Calculated properties

Task: estimate the r²SCAN ΔSCF on r²SCAN+rVV10 geometries result for a surface In atom (bonded to 5 O; 1.5 Å below the adsorbate-free surface's top heavy atom) beside the adsorbed product of the step OH* + aniline → NHPh* + H2O on bixbyite-phase In2O3(111) after hydroxylation, with 3.4 OH/nm² in bridging positions (coverage 0.56 per nm²) (remark: its calibration, in a metal, may not carry over; the product may have lower forms).
Answer: core-level In 3d5/2 binding energy (from the vacuum level of the adsorbate-free surface, calibrated to one measured line) 448.52 eV

Q: What does HSE06 ΔSCF on r²SCAN+rVV10 geometries give for a surface In atom (bonded to 4 O; 0.7 Å below the adsorbate-free surface's top heavy atom) beside reacted GaEt3 (split into C4H10Ga (on O) and C2H5 (on Ga)) on bare, unpassivated amorphous InGaZnO4 (coverage 0.86 per nm²) (remark: its lab check passed, but had no case like this; one small patch, and a learned potential made the glass; its calibration, in a metal, may not carry over; other products may be lower)?
A: The core-level In 3d5/2 binding energy (from the vacuum level of the adsorbate-free surface, calibrated to one measured line) is 450.78 eV.